Calculated properties

PBE gives Pb2Nb2O7 pyrochlore (remark: doubtful) a hole mass (harmonic mean over directions) of 1.903 m_e.
GFN1-xTB (tight binding) gives GaB7N8 (Imm2, No. 44) (external pressure of 1.5 GPa) (remark: doubtful: the gap is so narrow that the bands may be inverted) a hole mass (harmonic mean over directions) of 1.806 m_e.
PBEsol gives cubic perovskite barium titanium oxide (+1.5% shear, axes [001] and [110]) a hole mass (harmonic mean over directions) of 1.084 m_e, an energy relative to the unstrained cell of 1.117 meV/atom and a shear stress of 1.909 GPa.
PBEsol+D3 gives ordered In0.75Ga0.25H3 (R-3m, No. 166) a hole mass (harmonic mean over directions) of 0.357 m_e.
PBEsol gives ordered Ge0.25Si0.75 (P3m1, No. 156) (+2.4% biaxial strain parallel to (0001), zero out-of-plane strain) (remark: doubtful: the gap is so narrow that the bands may be inverted) a hole mass (harmonic mean over directions) of 0.173 m_e.
PW91 predicts that SnSi5C6 (P3m1) (at 6 GPa) has a hole mass (harmonic mean over directions) of 0.625 m_e.
PBEsol predicts that InGaAl2P4 (Pm) (+1.5% uniaxial strain along [010]) has a hole mass (harmonic mean over directions) of 0.350 m_e, an energy relative to the unstrained cell of 1.681 meV/atom and a uniaxial stress, positive in tension of 1.687 GPa.
PBEsol predicts that Ca2TiSiO6 (P4/mmm, No. 123) (ε_[110] = +1%, uniaxial) (remark: doubtful) has a hole mass (harmonic mean over directions) of 1.064 m_e.
PBE predicts that ordered LiTa0.5Nb0.5O3 (R-3, No. 148) (ε_[0001] = +0.75%, uniaxial) has a hole mass (harmonic mean over directions) of 1.868 m_e, an energy relative to the unstrained cell of 0.370 meV/atom and a uniaxial stress, positive in tension of 1.636 GPa.
LDA predicts that Al3InN4 (Pm-3m) (remark: doubtful) has a hole mass (harmonic mean over directions) of 0.408 m_e.
PBEsol gives Sr2HgB2O6 (R-3m, No. 166) (-3% biaxial strain parallel to (0001), zero out-of-plane strain) (remark: doubtful) a hole mass (harmonic mean over directions) of 1.163 m_e.
PBE predicts that magnesium metastannate (Pnma, No. 62) (remark: doubtful) has a hole mass (harmonic mean over directions) of 1.919 m_e.
PBE predicts that ordered ZnSn0.5Ge0.5O3 (R3, No. 146) (+0.75% (0001) biaxial strain) has a hole mass (harmonic mean over directions) of 2.818 m_e, an energy relative to the unstrained cell of 1.255 meV/atom and a mean in-plane stress, positive in tension of 2.657 GPa.
PBEsol predicts that pyrite-type zinc diselenide (ε_[110] = -1%, uniaxial) has a hole mass (harmonic mean over directions) of 0.342 m_e, an energy relative to the unstrained cell of 0.565 meV/atom and a uniaxial stress, positive in tension of -0.883 GPa.
PBEsol predicts that Ga3B3N5As (Cm) (+2.4% uniaxial strain along [100], other dimensions held) (remark: doubtful: the gap is so narrow that the bands may be inverted) has a hole mass (harmonic mean over directions) of 0.386 m_e.
PBE gives HfGeO4 (P-421m) a hole mass (harmonic mean over directions) of 2.013 m_e.
r²SCAN gives rubidium hydroxide (Cmcm, No. 63) (+2% (001) biaxial strain) a hole mass (harmonic mean over directions) of 2.065 m_e, an energy relative to the unstrained cell of 1.108 meV/atom and a mean in-plane stress, positive in tension of 0.685 GPa.
revPBE predicts that LaCuZr2O6 (P4/mmm) has a hole mass (harmonic mean over directions) of 3.374 m_e.
vdW-DF-C09 predicts that GaAl2B3N6 (Cm, No. 8) (+1.5% axial strain along [010] at fixed cross-section) (remark: doubtful) has a hole mass (harmonic mean over directions) of 0.792 m_e.
PW91 gives HfSn2SiO8 (P3m1, No. 156) a hole mass (harmonic mean over directions) of 2.877 m_e.
PBE gives HfSi4C5 (R3m, No. 160) a hole mass (harmonic mean over directions) of 0.785 m_e.
LDA+U predicts that BaCu2O2 (I41/amd) (-3% biaxial strain in the (100) plane) has a hole mass (harmonic mean over directions) of 0.720 m_e, an energy relative to the unstrained cell of 17.72 meV/atom and a mean in-plane stress, positive in tension of -6.355 GPa.
r²SCAN predicts that ordered Hf0.2Zr0.8SSe (P3m1, No. 156) has a hole mass (harmonic mean over directions) of 0.291 m_e.
RPBE gives KYHf2O6 (Amm2, No. 38) a hole mass (harmonic mean over directions) of 1.701 m_e.
vdW-DF predicts that SnCaHf2O6 (Amm2, No. 38) (remark: doubtful) has a hole mass (harmonic mean over directions) of 1.727 m_e.
revTPSS predicts that Na3BN2 (P2_1/c, No. 14) (+0.8% (100) biaxial strain) has a hole mass (harmonic mean over directions) of 3.392 m_e.
PBEsol gives Li8HfO6 (R-3, No. 148) (-1% (0001) biaxial strain) a hole mass (harmonic mean over directions) of 1.483 m_e, an energy relative to the unstrained cell of 1.147 meV/atom and a mean in-plane stress, positive in tension of -2.112 GPa.
TPSS predicts that In3TeSeS (Cm, No. 8) (external pressure of 3 GPa) has a hole mass (harmonic mean over directions) of 0.227 m_e.
PBE+D3(BJ) gives Sn2PtS5Se (Cm) (+3% biaxial strain in the (100) plane, other dimensions held) a hole mass (harmonic mean over directions) of 0.540 m_e, an energy relative to the unstrained cell of 11.35 meV/atom and a mean in-plane stress, positive in tension of 2.697 GPa.
GLLB-SC gives silicon dioxide (Fddd, No. 70) a hole mass (harmonic mean over directions) of 2.614 m_e.
PBEsol gives Sc4AlBN6 (P3m1, No. 156) a hole mass (harmonic mean over directions) of 4.811 m_e.
GFN1-xTB (tight binding) gives ordered Sn0.2Si0.8C (R3m, No. 160) (+1.5% (10-10) biaxial strain) a hole mass (harmonic mean over directions) of 1.130 m_e, an energy relative to the unstrained cell of 6.969 meV/atom and a mean in-plane stress, positive in tension of 6.242 GPa.